{"compound": "Ba2InGa7", "space_group": "P-4m2", "system": "neutral Ga vacancy (site 4 of 5), 30-atom cell", "method": "r²SCAN", "DOS near EF (about ±0.4 eV) [states/eV per atom]": 0.304}
{"compound": "Mg2Sc6N", "space_group": "Fm-3m, No. 225", "system": "neutral vacancy on the nitrogen sublattice (V(N)), 36-site supercell", "method": "r²SCAN", "DOS near EF (about ±0.4 eV) [states/eV per atom]": 1.087}
{"compound": "Au3Ag2In", "space_group": "Pmmn, No. 59", "system": "neutral indium antisite on the silver site (In(Ag)), 24-site supercell", "method": "HSE06", "DOS near EF (about ±0.4 eV) [states/eV per atom]": 0.247}
{"compound": "SrLaAg10", "space_group": "Pmmm, No. 47", "system": "zinc on the silver site (Zn(Ag)) (site 2 of 5), substituted fraction x = 1/20", "method": "HSE06", "DOS near EF (about ±0.4 eV) [states/eV per atom]": 0.414}
{"compound": "La6NiSn2", "space_group": "Fm-3m, No. 225", "system": "copper on the nickel site (Cu(Ni)), substituted fraction x = 1/4", "method": "rev-vdW-DF2", "DOS near EF (about ±0.4 eV) [states/eV per atom]": 1.000}
{"compound": "NbRhPtPd", "space_group": "I-4m2, No. 119", "method": "PBEsol", "DOS near EF (about ±0.4 eV) [states/eV per atom]": 0.695}
{"compound": "Ta5NbW", "space_group": "Cm, No. 8", "method": "r²SCAN", "DOS near EF (about ±0.4 eV) [states/eV per atom]": 1.103, "formation energy referenced to the C2/m phases of Ta6W and Nb6W [meV/atom]": -5.909}
{"compound": "La2RhCo3As4", "space_group": "P-4m2, No. 115", "method": "PBEsol", "DOS near EF (about ±0.4 eV) [states/eV per atom]": 0.631, "spin polarization near the Fermi level [%]": 5.00, "Hill shear modulus [GPa]": 69.77, "E_VRH [GPa]": 180.2, "stiffness matrix element C11 [GPa]": 232.6, "stiffness matrix element C12 [GPa]": 80.36}